DFT results

Zr2Ti2CN3 (R3m, No. 160), V_N^{0} center (site 2 of 3), relative to the pure elements, supercell of 32 atoms / PBEsol / defect formation energy 3.14 eV
ordered Sn0.25Ge0.75 (P3m1, No. 156) / LDA / formation enthalpy 0.06 eV/atom
Ba2Sn (Pnma, No. 62), (010) face, 8.3-Å-thick slab / WC / calculated Eg 0.00 eV
RuAl2 (I4/mmm, No. 139), Ru_Al^{0} center, Al-rich environment, 27 atoms per supercell / PBE / defect formation energy 3.74 eV
YCd4SbS2O2 (P4/mmm) / PBEsol / DOS within ~0.4 eV of EF 0.169 states/eV per atom
Mg3ZnCd6In6 (P1) / PET-OMat-S (machine-learned potential) (remark: doubtful: the cell and its end members may not have kept one structure) / Mg2Cd3In3–Zn2Cd3In3 mixing energy (Cm endmembers as reference) 3.551 meV/atom
C38-type MnAlGe, (100) face, 7.7-Å-thick slab / PBEsol / E_surf 1.68 J/m^2
ordered Sb2Se0.5Te2.5 (C2/m, No. 12), isolated sheet, number of layers: 1 / r2SCAN+rVV10 (remark: doubtful: it includes the strain energy of another functional's geometry) / formation enthalpy -0.10 eV/atom